GGA-PBEsol gives the cubic Zr6Cu7Zn16 (100) surface (Fm-3m) a surface energy of 1.7 J/m2.